crystal; case; functional; remark; oxygen K-edge XAS onset (0.25 Mb cross-section threshold) [eV]; O K-edge absorption centroid position in the 528–548 eV window [eV]; O K-edge XANES peak energy (peak 1 of 2) [eV]; position of the 2nd of 2 oxygen K-edge absorption peaks [eV]
amorphous In-Ga oxide (In:Ga = 1:5); "O atom (neighbours Ga at 1.86 Å (which has 4 O), Ga at 1.92 Å (3 O), Ga at 1.98 Å (5 O); 2.4 Å from the defect) at an O vacancy (charge 0; the missing O was bonded to 1 In and 2 Ga; nearest metals In at 1.4 Å, Ga at 1.5 Å, Ga at 2.5 Å, In at 3.4 Å and Ga at 3.6 Å), 1 eV broadening, energy scale calibrated to ZnO's measured peak"; r2SCAN with half a core hole; "such values missed their lab check; a learned potential made the glass"; 532.33; 539.06; 535.3; 541.5